Calculated properties

r²SCAN run on NiAl (nickel monoaluminide) (space group P2₁3, #198), without spin polarization finished: ρ = 5.93 g/cm^3, atomization energy per atom = 4.76 eV/atom, electronic DOS g(E_F) = 0.274 per eV per atom; vs experimental value: NiAl (Pm-3m): density = 5.9 g/cm³ (298 K)
r²SCAN run on Bi₂AgTe₄ (space group C2/m, #12) finished: net magnetization = 0.0 μB/atom
r²SCAN run on Ti36N43H (space group R3), no spin finished: volume = 10 Å³ per atom
HSE run on NpB₆O₁₂ (space group C2/c, #15) finished: theoretical electronic band gap = 3.6 eV
r²SCAN run on wurtzite-derived WZn₃N₄ finished: ρ = 7.43 g/cm^3, signed distance to the hull of all other phases (positive above) = -188 meV per atom, atomization energy per atom = 4.36 eV/atom
r²SCAN run on Zn₉Ge₈Ta₂O₃₀ (space group R3, #146) finished: bulk elastic modulus = 200 GPa
r²SCAN run on Al₂ScLuO₆ (121) surface (space group P2₁/m, #11), against: InP finished: semilocal IP = 7.41 eV, electron affinity at the semilocal level = 2.00 eV
band alignment in G0W0 (on r2SCAN's bands) run on Pb₂RbI₅ (001) surface (space group I4/mcm, #140), against: water (remark: about 1.3 eV less on a face of like energy) finished: min(HER margin, OER margin) at pH = 7 (G0W0, lowest-energy facet) = 1.00 eV
r2SCAN+rVV10 run on nitratine (sodium nitrate) finished: G = 17 GPa, Young's modulus E = 44 GPa; vs experimental value: shear modulus = 12 GPa (nitratine, single crystal, 298 K, isotropic average)
HSE run on Cu3AlSiSe5 (space group Cc) finished: volume = 22 Å³ per atom
r2SCAN+rVV10 run on Cd₃CaS₄ (space group Pmn2₁, #31) finished: formation energy = -1.1 eV/atom
HSE run on NiB₃₂As₃₂ (space group P4̄3m, #215) finished: theoretical E_g^SOC = 1.66 eV